First-principles data

[one-shot HSE06 on r²SCAN+rVV10 orbitals and geometries] a free-standing (110) film of 5 cation layers cut from polar orthorhombic (Pmn21) HfO2, indexed on a 3.4 × 5.1 × 3.8 Å cell, with 4 H2O taken up on each face per 47 Å² cell (remark: not checked against measurements; sensitive to the arrangement of H): ionisation energy minus that of the adsorbate-free film (taken from the bulk valence band edge, mean of both sides) = -1.34 eV